Simulation summary

trigonal Cd₂Zn₆S₅Se₃ (P3m1) by AM05 -> computed smallest direct gap 0.829 eV
orthorhombic Zn₃Hg₃SeTe₅ (Pmm2) by PBE0 -> computed smallest direct gap 1.396 eV
trigonal Zn₅S₄Te (P3m1) by CAM-B3LYP -> computed smallest direct gap 3.876 eV
rhombohedral BeCuAs (R3̄m) by PBEsol -> computed smallest direct gap 1.287 eV
ZnSnP2 (P-4m2), -2% biaxial strain in the (001) plane by vdW-DF3-opt1 -> computed smallest direct gap 0.561 eV; vs experiment: unstrained ZnSnP2 (I-42d): band gap = 1.45 eV (298 K)
rhombohedral Mg₂HfTiO₆ (R3), -1.5% strain applied along the [0001] axis by HISS -> computed smallest direct gap 6.362 eV
tetragonal Ba₂HfO₄ (I4/mmm), in the Ba₂GeO₄ lattice by RS-DDH -> computed smallest direct gap 5.641 eV
trigonal SrCaPCl (P3m1) by HSE06 -> computed smallest direct gap 2.769 eV
tetragonal Li₂CdSnS₄ (I4̄2m), -1.5% (001) biaxial strain by HSE06 -> computed smallest direct gap 3.029 eV; vs experiment: unstrained Li2CdSnS4 (Pmn21): optical gap = 3.26 eV (diffuse-reflectance spectroscopy)
hexagonal Ca₄N₂ClI (P6̄m2), -3% uniaxial deformation along [112̄0], cell otherwise fixed by r²SCAN0 -> computed smallest direct gap 4.474 eV
hexagonal Ga₂TeS (P6₃mc), +1.6% (0001) biaxial strain by HSE06+D3 -> computed smallest direct gap 1.449 eV, energy relative to the unstrained cell 4.910 meV/atom, mean in-plane stress, positive in tension 1.602 GPa
rhombohedral Ba₄N₂HBr (R3̄m), -1.5% (0001) biaxial strain by r²SCANh+SOC -> computed smallest direct gap 1.993 eV
tetragonal K₂Ca₂PAs (P4mm) by HSE06 -> computed smallest direct gap 2.334 eV
Cu3P (Pm-3m) by r2SCAN -> computed smallest direct gap 0.589 eV
Sr4SSe3 (P4/mmm) by BLYP -> computed smallest direct gap 2.683 eV
zincblende MgSe, -0.75% (110) biaxial strain by HSE06 -> computed smallest direct gap 3.645 eV; vs experiment: unstrained MgSe (zinc blende, F-43m): band gap = 4.05 eV (300 K)